Simulation summary

With HSE, we obtain for Mg2Ir2Al (Immm) a calculated bandgap of 0.00 eV.

With HSE, we obtain for the (11-20) surface of HgZn4SeTe4 (R3m) (8.6 Å film) a calculated bandgap of 2.19 eV.

Calculations on Cs3Rb2I5 (C2/m) with HISS yield a calculated bandgap of 5.19 eV.

Calculations on a (010)-oriented monoclinic Al4AsGaP4 surface (Cm, no. 8) (7.8 Å thick film) with HSEsol yield a calculated bandgap of 1.95 eV.

With HSE, we obtain for a (110)-oriented monoclinic Al5TaTi4 surface (P2/m, no. 10) (10.3 Å thick film) a calculated bandgap of 0.00 eV.

With HSE, we obtain for a (11-20)-oriented trigonal BiCl6CoRb surface (P312, no. 149) (6.7 Å thick film) a calculated bandgap of 4.15 eV.

Calculations on tetragonal ordered ZnS0.75Te0.25 (I-42m, no. 121) with DD-r²SCANH yield a calculated bandgap of 3.07 eV.

Calculations on a (100)-oriented tetragonal GeTiY surface (I4/mmm, no. 139) (6.0 Å thick film) with HSE12 yield a calculated bandgap of 0.00 eV.

With HISS, we obtain for a (100)-oriented orthorhombic AlBTa surface (Cmcm, no. 63) (4.9 Å thick film) a calculated bandgap of 0.00 eV.

Calculations on a (100) film of Sc5GeS5 (about 11 Å thick (on the ordered crystal's own axes), with In for the outermost Sc) with HSE yield a calculated bandgap of 0.00 eV.

With r²SCAN+rVV10, we obtain for triclinic ordered SnS1.5Se0.5 (P-1, no. 2) a calculated bandgap of 1.29 eV.

With HSE, we obtain for a (001) film of LiYbO2 (about 7 Å thick) a calculated bandgap of 0.00 eV.

Calculations on a (110)-oriented tetragonal Cr3VW2 surface (P4/mmm, no. 123) (6.3 Å thick film) with r²SCAN yield a calculated bandgap of 0.00 eV.

With GGA-PBEsol, we obtain for triclinic ordered Ta1.5Nb1.5B4 (P-1, no. 2) a calculated bandgap of 0.00 eV.

With HSE, we obtain for rhombohedral ordered Sn0.6Si0.4 (R3m, no. 160) a calculated bandgap of 0.15 eV.

Calculations on a (10-11)-oriented rhombohedral In3Se2 surface (R-3m, no. 166) (10.5 Å thick film) with HSE yield a calculated bandgap of 0.00 eV.